Task: estimate the harmonic transition-state theory on rev-vdW-DF2 result for the reaction Al(C2H5)(EtCp)* → Al(C2H5)* + (EtCp)* on Al-terminated NiAl(100) (remark: this method missed its lab check on barriers; an adsorbate's ring lies on the surface, and has nearly left its metal; no saddle, as the path falls straight to the products).
Answer: log10 of the forward rate constant in s⁻¹ at 200 °C 11.6, log10 of the forward rate constant in s⁻¹ at 300 °C 11.9 and log10 of the forward rate constant in s⁻¹ at 400 °C 12.1

Task: estimate the harmonic transition-state theory on rev-vdW-DF2 result for the reaction Ir(C2H4)2(Cp)* + O* → Ir(cyclo[CCHCHCHCH])(C2H4)2* + OH* on Ir(111) precovered with 5.0 O per nm² (1.61 nm² cell) (remark: this method missed its lab check on clean surfaces' barriers; a lower path, on which other bonds change too, may exist; may be too fast, as any rise to the separated fragments isn't counted).
Answer: log10 of the forward reaction rate per site in s⁻¹ at unit coverages and 200 °C 8.0, log10 of the forward reaction rate per site in s⁻¹ at unit coverages and 300 °C 8.8 and log10 of the forward reaction rate per site in s⁻¹ at unit coverages and 400 °C 9.4